DFT results

Task: estimate the r²SCAN on HSE06 geometries result for the As_Si–F_O center in low quartz (SiO2) (charge -1, spin 1/2, about C1 symmetry, nucleus: O with 2 Si at 1.61 Å, 3.53 Å from the atom with the most spin) (remark: this charge is never the stable one).
Answer: e²qQ/h for ¹⁷O -5.33 MHz and atomic spin population (Voronoi partitioning) 0.016 electrons

Q: What does r²SCAN on HSE06 geometries give for Co on Hf's site in monoclinic HfO2 in P21/c (charge 0, spin 5/2, about C1 symmetry, nucleus: O with 3 Hf at 2.13 to 2.25 Å and 1 Co at 2.14 Å, 2.14 Å from the atom with the most spin) (remark: a lower, rearranged state exists)?
A: The e²qQ/h for ¹⁷O is -1.46 MHz and the atomic spin population (Voronoi partitioning) is 0.093 electrons.

Task: estimate the r²SCAN on HSE06 geometries result for a F_O center in α-Al2O3 (charge 0, spin 1/2, about C2 symmetry, nucleus: O with 4 Al at 1.82 to 2.03 Å, 1.99 Å from the atom with the most spin, mean of 2 alike) (remark: this charge is never the stable one).
Answer: e²qQ/h for ¹⁷O 2.05 MHz and atomic spin population (Voronoi partitioning) 0.088 electrons